BiCo₄Mn₄Sb₃ (P4̄3m)
functional: AM05
net magnetic moment μ: 1.00 μ_B/atom

Rh₃SmC (Pm3̄m)
functional: HISS
net magnetic moment μ: 1.02 μ_B/atom

Co₃Nb (Fmmm)
functional: r2SCAN
net magnetic moment μ: 0.75 μ_B/atom
observed: Co3Nb (C15, Fd-3m): saturation moment per atom 0.128 μB

RhCo (Amm2), on the lattice of FeCo
functional: PBEsol
remark: doubtful
net magnetic moment μ: 0.41 μ_B/atom

AgCoZnGa (F-43m), on the lattice of IrCoZnGa
functional: PBEsol
net magnetic moment μ: 0.11 μ_B/atom

V₂HfSSe₅ (P3m1)
functional: mBEEF
net magnetic moment μ: 0.23 μ_B/atom

manganese aluminum (MnAl) (Cmcm)
functional: HSE06
net magnetic moment μ: 1.80 μ_B/atom

Gd₂B (R3̄m)
functional: PBEsol+U
net magnetic moment μ: 5.31 μ_B/atom

Ni₂LiIO₆ (R3)
functional: mTASK
net magnetic moment μ: 0.00 μ_B/atom

FeNiP (P-62m)
functional: SCAN+rVV10
net magnetic moment μ: 0.69 μ_B/atom

Cu3Co (R-3m)
functional: LDA
net magnetic moment μ: 0.33 μ_B/atom

Ga₂Ti₂La (I4/mmm), on the lattice of LaSc2Ga2
functional: rVV10
net magnetic moment μ: 0.37 μ_B/atom

Mn2NiPt9 (P-3m1), +2.4% biaxial strain in the (0001) plane
functional: r2SCAN
net magnetic moment μ: 0.91 μ_B/atom

MoV₂S₅Te (P3m1), on the lattice of W2MoS5Te
functional: N12
net magnetic moment μ: 0.17 μ_B/atom

PbMnF6 (R-3), on the lattice of PbReF6
functional: PBEsol
net magnetic moment μ: 0.38 μ_B/atom

cubic lanthanum iron oxide
functional: r2SCAN+SOC
net magnetic moment μ: 0.83 μ_B/atom
observed: LaFeO3 (orthorhombic perovskite, Pnma): saturation moment per atom 0.0088 μB (single crystal, in a saturating field, weak ferromagnetic moment of canted antiferromagnet)

VSc₃O₆ (R3)
functional: PBEsol
net magnetic moment μ: 0.20 μ_B/atom

ordered VS₁.₅Te₀.₅ (P3m1), on the lattice of Ge2S3Te
functional: r2SCAN+rVV10
net magnetic moment μ: 0.39 μ_B/atom

GaMn₂AgTe₄ (I4̄2m)
functional: PBEsol+SOC
net magnetic moment μ: 0.00 μ_B/atom

ilmenite-type NiMnO₃, -3% biaxial strain in the (0001) plane, other dimensions held
functional: MGGAC
net magnetic moment μ: 0.20 μ_B/atom
observed: unstrained NiMnO3 (ilmenite, R-3): saturation moment per atom 0.14 μB (approximate, per formula unit)

InRh₂Fe (R3̄m), +2% biaxial strain in the (0001) plane, other dimensions held
functional: r2SCAN
remark: not the ground state
net magnetic moment μ: 0.00 μ_B/atom

ordered Ti₀.₂Hf₀.₈ (R3̄m)
functional: r2SCAN
net magnetic moment μ: 0.70 μ_B/atom

PdMnSr₄O₆ (C2/m)
functional: LDA
net magnetic moment μ: 0.33 μ_B/atom

CrNb₃C₄ (Pm3̄m), +1% biaxial strain in the (001) plane
functional: PBEsol
net magnetic moment μ: 0.26 μ_B/atom